Calculated properties

Ti2GaC (space group R3m) | r²SCAN | volume 13.6 Å3/atom
CeLi2In (space group Fm-3m) | GGA-PBEsol | volume 20.6 Å3/atom
LuLiSn2 (space group P4/nmm), on the lattice of LuZnSn2 | WC | calculated bandgap 0.00 eV
Ti2Co (space group I4/mmm), +2.4% uniaxial deformation along [110], cell otherwise fixed | PET-OMat-S (machine-learned potential) | energy relative to the unstrained structure 5.317 meV/atom | σ_uniaxial (tensile > 0) 4.925 GPa
FeCu (space group P4/mmm) | GGA-PBEsol | electronic density of states near the Fermi level (within about 0.2 eV) 1.012 states/eV per atom | Fermi-surface average of v_F 3.460 10⁵ m/s | near-E_F spin polarization -58.01 % | VRH shear modulus G 62.05 GPa | VRH-averaged elastic modulus E 166.0 GPa | C11 285.5 GPa
NbTe2 (niobium ditelluride) (space group P63/mmc), under biaxial strain of +1% in the (0001) plane | DFT-LDA | electronic density of states near the Fermi level (within about 0.4 eV) 0.674 states/eV per atom
C2Cl6Zn (space group P21/c), under 2 GPa | HSE06+D3 (remark: doubtful) | harmonic mean of the directional hole effective masses 1.768 m_e
Ni2Fe2Co2Pd (space group Pm), 42% unlike-species pairs, Pm ordering | r²SCAN | electronic density of states near the Fermi level (within about 0.4 eV) 0.904 states/eV per atom | near-E_F spin polarization -70.90 % | largest atomic spin magnetic moment 2.859 μB
PdAgCuS4 (space group Imma), under 3 GPa | GGA-PBEsol | volume 17.4 Å3/atom
Ba2SBr2 (space group R-3m), on the lattice of Pb2SBr2 | BEEF-vdW | VRH shear modulus G 10.63 GPa | VRH-averaged elastic modulus E 28.81 GPa | C11 54.26 GPa | C12 25.43 GPa | C13 24.71 GPa
AgSnBi (space group P-43m) | TM | electronic density of states near the Fermi level (within about 0.4 eV) 0.515 states/eV per atom
TiIr (space group Pm-3m), at 12 GPa | r²SCAN (remark: doubtful: two programs disagree under PBEsol) | refractive index at a wavelength of 589 nm 3.440 | k (193 nm) 2.900